Computed values

When SnSi₂C₃ in P3m1 is calculated with LDA (remark: doubtful: it includes the strain energy of another functional's geometry), the formation energy is 0.61 eV per atom.
We ran rev-vdW-DF2 on BiSF in P3m1 and found that its shear modulus (Hill average) is 17.89 GPa, its Young's modulus (Hill average) is 46.49 GPa, its energy relative to the Pnma structure is 60.96 meV/atom and its Poisson's ratio (Hill average) is 0.299.
We ran r²SCAN on Al₄P₃As in R3m and found that its static dielectric constant is 9.7.
When titanium tin platinum sulfide (TiSnPtS₆) in P3m1 ((0001)-plane biaxial strain: +1.6%, cell clamped out of plane) is calculated with r²SCAN+rVV10, the energy relative to the unstrained cell is 6.200 meV/atom and the mean in-plane stress, positive in tension is 3.072 GPa.
We ran r²SCAN on Ru7Pt in Fmm2 (-2% uniaxial strain along [010]) and found that its longest distance from Ru to its first shell of neighbours is 2.751 Å and its mean transverse strain is 0.510 %.
When the Nb-Co-Al compound NbCo₂Al₆ in Fmmm is calculated with MACE-MPA-0 (machine-learned potential), the bulk modulus is 137 GPa.
When K₇Ag₅Sb₄O₁₆ in P2 is calculated with DD-RSH-CAM, the calculated smallest direct gap is 4.136 eV.
We ran HSE on the Ca-Pt-Al compound CaPt₂Al in P4/mmm and found that its density of states within about 0.2 eV of the Fermi level is 0.304 states/eV per atom.
When Cd₅SSeTe₃ in Cm ((001)-plane biaxial strain: +4.5%, cell clamped out of plane) is calculated with PBE0, the calculated smallest direct gap is 1.654 eV.
When Ga₄B₃As₇ in R3m is calculated with evGW0@r²SCAN, the calculated smallest direct gap is 1.062 eV.
When Nb2Co2GeSi in Pmc21 (at 16 GPa) is calculated with r²SCAN, the longest distance from Nb to its first shell of neighbours is 2.876 Å and the change in volume is -5.997 %.
When the Ti-Ni-Al compound TiNi₂Al₅ in I4/mmm is calculated with SG4, the bulk modulus is 132 GPa.
We ran PET-MAD-S 1.6 (machine-learned potential) on yttrium titanium nitride (Y₅Ti₃N₈) in R3̄m and found that its bulk modulus is 184 GPa.
We ran r²SCAN on B₆As₅Sb in Cm ((001) biaxial strain, ε = +2%) and found that its electron effective mass is 0.29 electron masses.
We ran GGA-PBEsol on FeGe₂SeTe₂ in C2/m and found that its volume is 22.3 Å³ per atom.
When Ge2Sn2TeSSe2 in Cm (at 1 GPa) is calculated with HSE, the calculated band gap is 0.62 eV.
When cubic lanthanum gallium oxide is calculated with rev-vdW-DF2 (remark: doubtful), the hole mass (harmonic mean over directions) is 1.010 m_e.
When hafnium platinum telluride (HfPtTe₄) in P2/m is calculated with vdW-DF2, the volume is 33.4 Å³ per atom.
When Y2Si2O7 in P21/m is calculated with GGA-PBEsol, the calculated smallest direct gap is 5.293 eV.
When CoGe₂ (cobalt digermanide) in C2/m is calculated with r²SCAN, the density of states within about 0.2 eV of the Fermi level is 0.462 states/eV per atom.
We ran PET-MAD-S 1.6 (machine-learned potential) on Na2BaBe2F8 in R-3m and found that its formation energy is -3.57 eV per atom.
We ran HSE on yttrium gallium chloride (YGaCl₆) in R3̄ and found that its volume is 24.9 Å³ per atom.
We ran r²SCAN on EuAgSF in P4/nmm (remark: doubtful: the average over energy may be far from the value at the Fermi level itself, and can even change the other way) and found that its density of states within about 0.2 eV of the Fermi level is 1.895 states/eV per atom.
When magnesium beryllium mercury sulfide (MgBeHg₄S₆) in Cm is calculated with r²SCAN, the hole mass (harmonic mean over directions) is 0.392 m_e.